## MgPd2As (space group Fm-3m, No. 225)
PET-OMAD-S (machine-learned potential) results
remark: without LO-TO splitting
highest Γ-point phonon frequency: 257 cm-1

## K2SeCl4 (space group I4/mmm), on the lattice of K2TeCl4
PBEsol results
remark: without LO-TO splitting
highest Γ-point phonon frequency: 258 cm-1

## BaAuIn3 (space group I4mm, No. 107)
HSE06 results
remark: without LO-TO splitting
highest Γ-point phonon frequency: 146 cm-1

## MgCdSi2P4 (space group I-4), -1.2% biaxial strain in the (001) plane
HSE06 results
remark: without LO-TO splitting
highest Γ-point phonon frequency: 495 cm-1